{"compound": "amorphous gallium zinc oxide with an atomic Ga:Zn ratio of 2:1", "system": "Ga atom (bonded to 4 O; 2.96 Å from the defect) at interstitial H (charge -1; as a hydroxyl; nearest metals Ga at 2.5 Å, Zn at 2.6 Å, Ga at 2.7 Å, Zn at 2.7 Å and Zn at 2.9 Å)", "method": "DFT (r2SCAN)", "remark": "not checked against measurements; a learned potential made the glass; metals trap two of the electrons; includes a lasting rearrangement of the glass; without the cell's charged background, about 0.2 eV higher per unit of positive charge; with the core hole its sign may differ", "initial-state Ga 1s core-level shift (CLS) from the mean Ga binding energy in the defect-free film [eV]": -0.22, "initial-state gallium 1s core-electron binding energy minus that of the same atom without the defect [eV]": 0.04}